Calculated properties

| Crystal | Method | Electron band mass [m₀] |
|---|---|---|
| olivine MgCoSiO<sub>4</sub> | r²SCAN+U | 23.00 |